Simulation summary

* Ga₂LuInO₆ (R3, rhombohedral): SevenNet-l3i5 (machine-learned potential) (remark: doubtful: the cell and its end members may not have kept one structure) ΔH_mix relative to GaLuO₃ (R3) and GaInO₃ (R3) 5.593 meV per atom
* V₃Al₃Bi₂Sb (C2, monoclinic): DFT-PBE N(E) within ~0.4 eV of EF 0.617 states/eV per atom, spin polarization P close to the Fermi level 11.19 %, largest atomic spin magnetic moment 0.681 μ_B, ΔH_mix relative to VAlBi (P3112) and VAlSb (P3112) 6.788 meV per atom
* Y₃In₂Ga₃N₈ (Cm, monoclinic): DFT-PBE direction-averaged hole mass mh (harmonic mean) 1.460 mₑ
* Cd₂Ca₂AsPCl₂ (Pmm2, orthorhombic): PET-OMat-S+D3(BJ) (machine-learned potential) cell volume per atom 27.4 Å^3/atom
* HfTi₂VO₈ (Pm, monoclinic), neutral O-site vacancy (v_O) (site 8 of 8), 24-atom supercell, elemental reference states: DFT (r2SCAN) (remark: doubtful) E_form 6.26 eV
* MgPt₂In₃ (R3m, rhombohedral), neutral Mg-site vacancy (V_Mg), supercell of 24 atoms: DFT (r2SCAN) N(E) within ~0.4 eV of EF 0.396 states/eV per atom
* nickel monoarsenide, slab model of the (112̄0) surface, ~7 Å thick, outermost Ni replaced by Fe: DFT-PBE net magnetic moment μ 0.36 μ_B/atom
* HfZr3O8 (Pmm2), neutral O vacancy (site 1 of 6), 24-atom cell: DFT-PBE calculated largest Eg near the Fermi energy 2.514 eV, calculated E_gap (HOMO-LUMO) 0.984 eV
* ordered Hf₀.₅Zr₀.₅O₂ (100) (Pmmn, orthorhombic), film 7.1 angstroms in thickness: HSE06@PBE CBM depth below vacuum 1.48 eV
* niobium-three-tin, slab model of the (111) surface, ~7 Å thick, outermost Sn replaced by Ga: DFT-PBE N(E) within ~0.2 eV of EF 1.312 states/eV per atom
* R8 elemental silicon, neutral monovacancy (V_Si) (site 2 of 2), 32-atom supercell, elemental reference states: DFT (LDA) (remark: doubtful: it includes the strain energy of another functional's geometry) E_form 2.65 eV
* tungsten hemiboride (101) (I4/mcm, tetragonal), film 7.2 angstroms in thickness: DFT (LDA) N(E) within ~0.2 eV of EF 0.565 states/eV per atom